{"formula": "orthorhombic barium titanate", "case": "Li_i defect", "xc": "r2SCAN, against HSE06's band edges", "donor level below the CBM [eV]": 0.17, "depth of the defect's deepest level from the nearer band edge [eV]": 0.17}